Q: What does DD-PBE0 on HSE06 geometries give for the B-Mg pair (B_Si–Mg_Si) in 4H-SiC (4H polytype, charge 0, spin 3/2, on the quasi-cubic site of Si and the quasi-cubic site of Si, about C1 symmetry, nucleus: Si with 4 C at 1.88 to 1.90 Å, 1.88 Å from the atom with the most spin) (remark: the ground state is unsure)?
A: The net unpaired spin inside the atomic Voronoi polyhedron is 0.008 electrons.